Computed values

Mn3Ir3Co3PbSi2 in #44; DFT-PBEsol; mean Si–neighbor distance (8 nearest neighbors): 2.500 Å
RuPd3Si4 in #6; DFT-r2SCAN; mean Si–neighbor distance (8 nearest neighbors): 2.548 Å